Simulation summary

| compound | space group | case | functional | distance from Ir to its farthest first-shell neighbor [angstrom] | strain perpendicular to the (010) plane [%] |
|---|---|---|---|---|---|
| monoclinic IrPt₃Si₄ | Pm, #6 | (010) biaxial strain, ε = +1.2% | DFT-r2SCAN | 2.967 | -1.275 |
| orthorhombic WRuIr₂O₈ | Cmmm, #65 | (010) biaxial strain, ε = +0.5% | DFT-PBE | 2.037 | -0.253 |